Simulation summary

## TiV5Sn2 [P-4m2, no. 115], neutral vacancy on the vanadium sublattice (next to 2 Ti), 32-atom cell
r2SCAN meta-GGA results
density of states within about 0.4 eV of the Fermi energy: 1.171 states/eV per atom